Simulation summary

Formula, Space group, System, Functional, Result
orthorhombic barium orthosilicate, "Pnma, #62", "neutral point defect V_Ba, Wyckoff 4c, x = 0.34, y = 0.25, z = 0.92, barium-rich", r²SCAN, unrelaxed defect formation energy 10.36 eV; ΔM_tot 1.9 μB
monoclinic GaTe, C2/m, "neutral Ga vacancy, site 4i at 0.26 0 0.7, Ga-rich", r²SCAN+rVV10, unrelaxed defect formation energy 2.74 eV